Computed values

an extra Ba atom in hydrogenated amorphous silicon carbonitride (SiCN:H) with 39% H, charge 0, mean over cells
functional: HSE06 on r2SCAN geometries
remark: not checked against measurements; the glass is a bond-switching model
effective migration barrier over 10 Å, measured from the lowest site: 2.44 eV

isolated Co⁰–Sb⁰ atom pair, lowest electronic state found, relative to the separate atoms
functional: scalar-relativistic r2SCAN
remark: not checked against measurements; r2SCAN's free Co atom has a configuration that isn't the lowest in CCSD(T)
E_int at R = 1 Å: 158.8 eV
E_int at R = 1.1 Å: 99.38 eV
E_int at R = 1.2 Å: 62.42 eV
E_int at R = 1.3 Å: 39.89 eV
E_int at R = 1.4 Å: 25.33 eV
E_int at R = 1.5 Å: 15.45 eV

AlEt3 adsorbed on α-quartz SiO2(0001) with 9.7 geminal silanols per nm², coverage 0.70 per nm², intact
functional: r2SCAN+rVV10
shortest adsorbate–surface Al–O distance: 1.98 angstrom
largest change in d(Al–C) from the free to the adsorbed molecule: 0.039 angstrom

decomposition of adsorbed MoO2Cl2 to adsorbed MoOCl2 and adsorbed O on the silicon-terminated (10-11) face of hexagonal MoSi2
functional: r2SCAN+rVV10//rev-vdW-DF2
remark: this method puts whole depositions too far uphill
reaction energy for separately adsorbed reactants and products: -0.38 eV

OH-terminated 4H-SiC(0001) (one OH per surface Si atom), band of the bend of OH bonded to Si (2 modes per cell) at the reacting site after the step O-H* + SiMe3(NMe2) → O-SiMe3* + HNMe2, 1.0 nm² cell
functional: DFT (PBEsol)
remark: not checked against measurements; an idealized termination; the product may have lower forms
integrated IR absorption intensity per cell, polarised along the surface normal: 49 km/mol

isolated Na⁰–Re⁰ atom pair, lowest electronic state found
functional: scalar-relativistic r2SCAN
gap from the lowest to the next electron configuration found with the atoms 0.25 Å apart: 0.82 eV
gap from the lowest to the next electron configuration found with the atoms 0.35 Å apart: 0.93 eV
gap from the lowest to the next electron configuration found with the atoms 0.4 Å apart: 0.52 eV
gap from the lowest to the next electron configuration found with the atoms 0.45 Å apart: 0.20 eV
gap from the lowest to the next electron configuration found with the atoms 0.5 Å apart: 0.09 eV
gap from the lowest to the next electron configuration found with the atoms 0.7 Å apart: 0.86 eV

epitaxial Mg film lattice-matched in plane to single-layer WSe2, 1 monolayer
functional: r2SCAN+rVV10
work function: 3.16 eV
shortest distance between the first layer and substrate Se atoms: 2.83 angstrom
top-layer spin magnetic moment per atom (Hirshfeld, absolute value): 0.00 μB

product complex of the gas-phase abstraction Ni(tmeda)Cl2 + SiH3 → Ni(tmeda)Cl + SiH3Cl, doublet; tmeda: tetramethylethylenediamine
functional: ωB97X-V
interatomic distance R(Ni-Cl) for the bond cleaved during the reaction: 4.02 angstrom
MBO(Ni–Cl) for the bond broken during the reaction: 0.00
Si–Cl separation for the bond created by the reaction: 2.13 angstrom
MBO(Si–Cl) for the bond formed during the reaction: 0.97

an N vacancy near the interface of SiO2 on Si3N4, 6.2 Å into the amorphous Si3N4 from interface 2, at a site bonded to 3 Si
functional: HSE06 hybrid DFT
remark: one site in one model; a nearby site is lower; a lower state of another sort isn't counted; this method missed its lab check
effective U for charge state +1: 1.23 eV
effective U for charge state 0: 0.97 eV

Cd-doped m-Hf0.5Zr0.5O2 (P21/c), 3.12 cat% Cd, with 1.56% compensating O vacancies, stress-free, one quasi-random Zr16Hf15CdO63 cell
functional: HSE06 on r2SCAN+rVV10 geometries
remark: not checked against measurements
relative energy with respect to the ferroelectric Pca2_1 phase: -64.1 meV per formula unit

the reaction CH2C(CH2)NC(CH3)NC(CH2)CH2* → CH2C(CH)NC(CH3)NC(CH2)CH2* + H* on Ni-terminated δ-Ni2Si(100) (axes b < a < c)
functional: RPBE//rev-vdW-DF2
activation barrier relative to the adsorbed reactant: 0.99 eV

amorphous-phase In2O3, metal with a share of the trapped electrons at interstitial H (charge -1; with two electrons trapped on metals)
functional: HSE06 on r2SCAN geometries
remark: such values missed their lab check, which had only other elements; a learned potential made the glass; most sites may ionize in a larger cell; some sites aren't minima in HSE06; most sites include a lasting rearrangement of the glass; most sites are probably less stable than at charge +1
mean absolute nuclear quadrupole coupling constant C_Q of indium-115 across the 5 sites with 5 bonded oxygen neighbours: 176 MHz